Crystal  Case  Functional  Remark  Result
initially bare GaN(10-10), after adsorbing 3.0 HCl per nm²  removal of one surface atom as GaCl3(g), 0.99 nm² cell  RPBE//r2SCAN+rVV10  not checked against measurements; an upper bound  ΔE$_{removal}$ at the most favorable site found, with any ligands drawn from the surface 4.78 eV
gaseous TaClBr3⁻  triplet, anion of: tribromochlorotantalum  B2GP-PLYP-D3(BJ)//ωB97X-D3(BJ)  the singlet is spin-contaminated, so the true gap is probably about twice this  singlet–triplet electronic energy gap (E$_S$ − E$_T$) 0.28 eV
otherwise clean Si(001)-2×1, with its top three layers of Ge  reaction H* + H* → H2(g) (recombinative desorption) at neighbouring atoms of two dimers in one row (Ge-H and Ge-H), 2.36 nm² cell  r2SCAN+rVV10  a state with two lone dangling bonds may have a lower, spin-polarized form  ΔZPE of reaction (to separated products) -0.13 eV
H-covered Si(001)-2×1, strained by +1.5% in its plane  reaction Ge2H6(g) + H* → GeH3* + GeH4(g) (exchange with a surface group; the molecule's Ge atom gives one of its own H atoms to the leaving group, and takes the surface's) at a surface Si atom, 2.44 nm² cell  r2SCAN+rVV10  -  bond distance of the new Ge-Si bond in the product state 2.37 angstrom; bond distance of the new Ge-H bond in the product state 1.53 angstrom